Calculated properties

Crystal  Symmetry  System  Method  Result
CdSbS2Br  C2/m  (001) surface, ending in S over Sb, from the bulk band edges  DFT-HSE06  electron affinity 3.69 eV
GeSiO4  P3121  V on Ge's site  r2SCAN with HSE06 band edges  ZPL for capture of a valence-band hole (initial charge state 0) 3.44 eV; relaxation energy for hole capture in charge state 0 1.09 eV; average phonon energy for hole capture in charge state 0 108 meV; lower bound on the electron–phonon coupling strength (Huang–Rhys S) for hole capture at defect charge 0 10.1; classical activation barrier to radiationless hole capture at a centre of charge 0 1.27 eV; PL band maximum ħω_max for radiative capture of a VBM hole in charge state 0 2.36 eV